Simulation summary

## Hf7C3 (hafnium carbide) [#166], Vac_{Hf}^0 (site 1 of 4), Hf-rich environment, 30 atoms per supercell
HSE results
remark: doubtful: it includes the strain energy of another functional's geometry
E_f: 3.20 eV